[HSE] B replacing Si near the interface of a SiO2 overlayer on Si3N4, distance to interface 2 = 0.8 Å, in a-SiO2, nearest neighbors 1 × N, 3 × O (remark: one site in one model; this method missed its lab check): vertical transition level relative to the a-Si3N4 valence band maximum, q = 0 → -1 = 1.44 eV, ionic relaxation energy in charge state -1 after a vertical transition from charge state 0 = 1.07 eV, ΔQ (0/-1) = 1.6 amu^½ Å